First-principles data

Within BLYP, the point defect v_{S} (q = 0) (next to 1 In and 2 Sc) in a sheet of ScInS₃ (supercell of 20 atoms) (remark: doubtful) is found to have an EA of 4.41 eV. Within r2SCAN, the (100) surface of PtSiS in Pca21 (11.5 Å film) is found to have an EA of 4.91 eV. The (100) surface of tetragonal zircon BiVO4 in I41/amd (11.0 Å film) was studied in r2SCAN, where its EA equals 4.88 eV. The (001) surface of In2SnO5 in Cmcm (10.5 Å film) was studied in PBEsol, where its EA equals 5.70 eV. The (1 0 0) surface plane of tetragonal Ba₂Sr₂P₂O in I4/mmm (4.8-Å-thick slab) was studied in PBEsol, where its EA equals 1.58 eV. The (1 0 0) surface plane of orthorhombic ordered Cd₀.₂Zn₀.₈S₀.₄Se₀.₆ in Imm2 (5.9-Å-thick slab) was studied in PBEsol, where its EA equals 3.82 eV. Within HSE06, the (112̄0) surface plane of trigonal CsCdTlCl₆ in P312 (10.2-Å-thick slab) is found to have an EA of 4.79 eV. The (0 1 0) surface plane of monoclinic ordered PbS₀.₂Se₀.₄Te₀.₄ in C2/m (8.8-Å-thick slab) was studied in revTPSS, where its EA equals 3.53 eV. Within HISS, a (010) film of IrAsTe (about 12 Å thick, with Se for the outermost Te) is found to have an EA of 4.30 eV. The (112̄0) surface plane of rhombohedral CdZn₂S₃ in R3m (3.9-Å-thick slab) was studied in r2SCAN, where its EA equals 3.32 eV. Within r2SCAN, the (1 0 0) surface plane of tetragonal Cu₂CdSiS₄ in I4̄2m (10.8-Å-thick slab) is found to have an EA of 4.97 eV. The (0 0 1) surface plane of monoclinic lanthanum titanium trioxide (LaTiO₃) in C2/m (11.7-Å-thick slab) was studied in OFR2, where its EA equals 2.57 eV. An isolated sheet of orthorhombic LaAt₃ in Cmcm (1 ML) was studied in rVV10, where its EA equals 3.84 eV. Within N12-SX, a sheet of Pt3SeS5 in Cm (1 layer) (remark: doubtful) is found to have an EA of 3.83 eV. Within r2SCAN+D3(BJ)-ATM, the (0 1 0) surface plane of double perovskite strontium yttrium tantalate (8.8-Å-thick slab) is found to have an EA of 1.82 eV. The (010) surface of Rb5H3Cl2 in C2/m (4.3 Å film) was studied in r2SCAN+D4 (remark: doubtful: the cells may differ in a second way, such as a distortion that only some of them made, so their differences needn't come from the stated change), where its EA equals 0.49 eV. The (112̄0) surface plane of rhombohedral ordered In₀.₈Al₀.₂As₀.₆Sb₀.₄ in R3m (8.7-Å-thick slab) was studied in HSE12 (remark: doubtful: this k-mesh is coarse for a metal), where its EA equals 3.64 eV. The (1 0 0) surface plane of orthorhombic Ca₂GeP₂ in Cmc2₁ (7.6-Å-thick slab) was studied in HSE06, where its EA equals 2.48 eV. Within LDA, the (0 1 0) surface plane of monoclinic InSbTe₄ in C2/m (4.3-Å-thick slab) is found to have an EA of 4.04 eV. Within PBEsol, the (112̄0) surface plane of hexagonal SrCuAs in P6̄m2 (4.2-Å-thick slab) is found to have an EA of 2.73 eV. The (1 1 0) surface plane of orthorhombic copper molybdate (CuMoO₄) in Cmcm (4.8-Å-thick slab) was studied in r2SCAN, where its EA equals 6.72 eV. Within rMS-RPBEl, the (112̄0) surface plane of trigonal KLi₂LuSb₂ in P3̄m1 (11.5-Å-thick slab) is found to have an EA of 2.63 eV. The (1 0 0) surface plane of tetragonal RbMgBi in P4/nmm (4.9-Å-thick slab) was studied in PBEsol, where its EA equals 2.15 eV. Within SOGGA, the (100) surface of Ag2InGaSe2Te2 in C2 (15.6 Å film) is found to have an EA of 5.00 eV.